crystal, theory, calculated Kohn–Sham gap change on transformation to the rutile phase [eV], (V_rutile − V_initial)/V_initial [%]
δ-yttrium(II) hydride, the relaxation of a second structure type (r2SCAN), 0.00, 14.4